First-principles data

With LDA, we obtain for the Mn-Fe compound MnFe [Pm3̄m, No. 221] (-1.5% uniaxial strain along [111]) a magnetic moment of 1.46 μB/atom.

Calculations on the Fe-Co-Pd-Mn compound FeCoPdMn [Pmmm, No. 47] with LDA yield a magnetic moment of 2.10 μB/atom.

With PBE, we obtain for VWO₅ (vanadium tungsten oxide) [I4mm, No. 107] (at 12 GPa) a magnetic moment of 0.02 μB/atom.

Calculations on the Mn-Ag-Ni compound Mn₂Ag₃Ni₃ [P4̄m2, No. 115] with LDA yield a magnetic moment of 1.14 μB/atom.

With PBE+U, we obtain for Eu₂ZnP₂ (europium zinc phosphide) [Cmc2₁, No. 36] a magnetic moment of 2.80 μB/atom.

With r2SCAN, we obtain for RuPt2NiSi4 [Pm] a magnetic moment of 0.04 μB/atom.

Calculations on SrCaRu₂O₆ (strontium calcium ruthenium oxide) [Amm2, No. 38] (-0.8% uniaxial strain along [001]) with AM05 (remark: doubtful) yield a magnetic moment of 0.00 μB/atom.

With LAK, we obtain for TiCrI6 [R3] a magnetic moment of 0.50 μB/atom.

With PBE, we obtain for CrTi6C4Al [P-6m2] (+1% biaxial strain in the (0001) plane, other dimensions held) a magnetic moment of 0.19 μB/atom.

Calculations on MnSe [R-3m] (-0.75% biaxial strain in the (0001) plane) with AM05+U yield a magnetic moment of 0.00 μB/atom.

With PBEsol, we obtain for Sr₂TiRuO₆ (strontium titanium ruthenium oxide) [P4/mbm, No. 127] (+2% biaxial strain in the (001) plane) a magnetic moment of 0.17 μB/atom.

With SCAN, we obtain for Ba2FeNbO6 [P4/mmm] (started as Amm2) a magnetic moment of 0.47 μB/atom.

With WC, we obtain for Nb₃VO₈ (niobium vanadium oxide) [C222, No. 21] a magnetic moment of 0.05 μB/atom.

With PBEsol, we obtain for full-Heusler Co2ZrGa [Fm-3m] a magnetic moment of 0.25 μB/atom.

With r2SCAN+rVV10, we obtain for the Fe-Ir compound FeIr₃ [Pm3̄m, No. 221] (remark: not the ground state) a magnetic moment of 0.90 μB/atom.

With PBE, we obtain for the Co-Cu-Al compound Co₂Cu₃Al₃ [P6̄m2, No. 187] a magnetic moment of 0.02 μB/atom.